Calculated properties

According to PBEsol, the (111) surface of Ra2Sn (Fm-3m) (19.6 Å film) has a WF of 2.1 eV. At the r2SCAN level, the (010) surface of Y6CSe3S2 (C2/m) (5.8 Å film) shows a WF of 2.6 eV. According to r2SCAN, a (110)-oriented film of Al5Ni2Pt2Rh (thickness t ≈ 8 Å (ordered-cell indices), Co substitution at the outermost Pt sites) (remark: doubtful) has a WF of 4.8 eV. According to HSE06, the (100) surface of LaFeSn3 (I4mm) (7.0 Å film) (remark: doubtful) has a WF of 3.8 eV. According to HSE06, the (100) facet of CdSe5Sn4 (I4/m, tetragonal) (4.7-Å-thick slab) (remark: doubtful) has a WF of 4.5 eV. At the LDA level, the (110) surface of NiPS (Pca21) (7.7 Å film) shows a WF of 5.2 eV. At the HSE06 level, the (110) facet of IrW (P4/mmm, tetragonal) (5.8-Å-thick slab) shows a WF of 4.8 eV. According to PBEsol, a (001) film of CrIr2 (about 8 Å thick ({0001} on the underlying hexagonal axes), with Co for the outermost Ir) (remark: doubtful) has a WF of 4.7 eV. According to LDA, the (010) facet of Se4V3 (C2/m, monoclinic) (8.3-Å-thick slab) (remark: not the ground state; doubtful) has a WF of 4.8 eV. At the PBEsol level, the (0001) facet of AgPd2Sc4 (R-3m, rhombohedral) (22.2-Å-thick slab) shows a WF of 2.8 eV. At the r2SCAN level, the (110) surface of AgSnCrSe3 (Cmcm) (10.8 Å film) (remark: doubtful) shows a WF of 5.3 eV. According to HSE06+D3(BJ), a 2D sheet of NbSeTi (P4/nmm, tetragonal) (1L) (remark: doubtful) has a WF of 4.4 eV.